Calculated properties

Pd2In2Bi (P4/mbm) was studied in r²SCAN, where its interband ε2 (0.5 eV) equals 60, its interband ε2 (0.75 eV) equals 55, its interband ε2 (1 eV) equals 51, its interband ε2 (1.25 eV) equals 54, its interband ε2 (1.5 eV) equals 33 and its interband ε2 (2 eV) equals 23.
Within r²SCAN, TaPd$_{6}$Cu intermetallic (P4/mmm) is found to have an interband ε2 (3 eV) of 19 and an interband ε2 (5 eV) of 5.4.
Sr$_{2}$Pt$_{4}$InBi$_{3}$ intermetallic (P-4m2) was studied in r2SCAN+rVV10, where its interband ε2 (3 eV) equals 9.3 and its interband ε2 (5 eV) equals 7.7.
Within r²SCAN, Hf$_{3}$Au$_{4}$Si$_{2}$ (hafnium gold silicide) (P-62m) is found to have an interband ε2 (0.5 eV) of 37, an interband ε2 (0.75 eV) of 25, an interband ε2 (1 eV) of 20, an interband ε2 (1.25 eV) of 19, an interband ε2 (1.5 eV) of 20 and an interband ε2 (2 eV) of 18.
Y5RuAg4 (P4/mmm) was studied in r²SCAN, where its interband ε2 (0.5 eV) equals 73, its interband ε2 (0.75 eV) equals 40, its interband ε2 (1 eV) equals 21, its interband ε2 (1.25 eV) equals 14, its interband ε2 (1.5 eV) equals 12 and its interband ε2 (2 eV) equals 10.
Within r²SCAN, Pd3PtAl3Si (R3) is found to have an interband ε2 (0.5 eV) of 7.9, an interband ε2 (0.75 eV) of 5.8, an interband ε2 (1 eV) of 14, an interband ε2 (1.25 eV) of 23, an interband ε2 (1.5 eV) of 27 and an interband ε2 (2 eV) of 18.
Within r²SCAN, Ca$_{2}$NiP (calcium nickel phosphide) (Amm2) is found to have an interband ε2 (3 eV) of 5.6 and an interband ε2 (5 eV) of 5.6.
Ca$_{3}$Ag$_{2}$Al$_{4}$ intermetallic (C2/m) was studied in r²SCAN, where its interband ε2 (3 eV) equals 7.6 and its interband ε2 (5 eV) equals 4.4.